Computed values

crystal, system, method, remark, stacking energy relative to AbBcBbA BaAcAaB [meV per unit cell], spacing of the atomic planes bounding the van der Waals gap [Å], potential step (top vacuum minus bottom vacuum) [mV]
bilayer of WSiGeN4 (N-Ge-N-W-N-Si-N from the bottom) on MoSi2N4 with its upper layer shifted 7/12 of the cell's long diagonal from AbBcBbA AcCbCcA stacking, "sites lettered from the bottom, anions in capitals, strained to a common lattice, AbBcBbA BaAcAaB is at 1/3", r2SCAN+rVV10, not checked against measurements, 40.36, 3.041, 543.3